Calculated properties

Task: estimate the HISS+SOC result for HfTeH2 [No. 160].
Answer: calculated band gap 0.92 eV

Q: What does PBEsol give for Ti2AgPtGa2 [No. 187]?
A: The formation energy is -0.54 eV/atom.